We ran ωB97M-V//r²SCAN+rVV10 on (cyclopentadienyl)tris(dimethylamido)hafnium adsorbed on a full inhibitor layer of pivalic acid (bound by tBuCOOH + OH* → C5H9O2* + H2O; 2.8 per nm²), less one molecule per cell, on amorphous SiO<sub>2</sub> with 4.1 OH per 100 Å² of surface (surface cell area 1.45 nm²) (remark: not checked against measurements; one patch of a glass that a learned potential made; the slab has a lower form) and found that its ΔE<sub>ads</sub> for the molecularly adsorbed state (negative = stable) is -1.15 eV.
When methoxo(methyl)bis(methylcyclopentadienyl)hafnium adsorbed on a full inhibitor layer of acetylacetone (enol) (bound by Hacac + OH* → C5H7O2* + H2O; 3.3 per nm²) on amorphous HfO2 with 6.7 OH per nm² (1.19 nm² cell) is calculated with HSE06-D3(BJ)//r²SCAN+rVV10 (remark: not checked against measurements; one patch of a glass that a learned potential made), the ΔE<sub>ads</sub> for the molecularly adsorbed state (negative = stable) is -0.81 eV.
We ran rev-vdW-DF2//r²SCAN+rVV10 on MoO2Cl2 adsorbed on a full inhibitor layer of phenol (bound by phenol + OH* → C6H5O* + H2O; 3.6 per nm²), less one molecule per cell, on amorphous Al<sub>2</sub>O<sub>3</sub> with 7.2 OH per 100 Å² of surface (surface cell area 1.11 nm²) (remark: not checked against measurements; one patch of a glass that a learned potential made; the slab has a lower form) and found that its ΔE<sub>ads</sub> for the molecularly adsorbed state (negative = stable) is -1.03 eV.
When tetrakis(tert-butoxo)hafnium adsorbed on a full inhibitor layer of butylphosphonic acid (bound by BuPO3H2 → PC4H10O3* + ½ H2; 5.4 per nm²), less one molecule per cell, on bare W(110) surface (surface cell area 1.48 nm²) is calculated with optB88-vdW//r²SCAN+rVV10 (remark: not checked against measurements; the reference layer relaxed to a lower form), the ΔE<sub>ads</sub> for the molecularly adsorbed state (negative = stable) is -1.14 eV.
We ran rev-vdW-DF2//r²SCAN+rVV10 on butyltrihydroxysilane adsorbed on bare Cu(111) surface (surface cell area 0.88 nm²) (remark: this method missed its lab check on desorption; crowded by its periodic images) and found that its ΔE<sub>ads</sub> for the molecularly adsorbed state (negative = stable) is -0.82 eV.
We ran RPBE//r²SCAN+rVV10 on p-toluidine adsorbed on bare TiN(100) (1.16 nm² cell) (remark: not checked against measurements) and found that its ΔE<sub>ads</sub> for the molecularly adsorbed state (negative = stable) is 0.29 eV.
When tetrakis(dimethylamido)hafnium adsorbed on a full inhibitor layer of acetylacetone (enol) (bound by Hacac → C5H7O2* + ½ H2; 2.4 per nm²), less one molecule per cell, on bare Pt(111) surface (surface cell area 1.67 nm²) is calculated with optB88-vdW//r²SCAN+rVV10 (remark: not checked against measurements), the ΔE<sub>ads</sub> for the molecularly adsorbed state (negative = stable) is -1.35 eV.
We ran rev-vdW-DF2//r²SCAN+rVV10 on bis(tert-butylimido)bis(dimethylamido)molybdenum adsorbed on β-Si<sub>3</sub>N<sub>4</sub>(0001) with 6.0 OH/nm² and 6.0 NH/nm² (surface cell area 1.50 nm²) (remark: not checked against measurements; the slab has a lower form) and found that its ΔE<sub>ads</sub> for the molecularly adsorbed state (negative = stable) is -0.98 eV.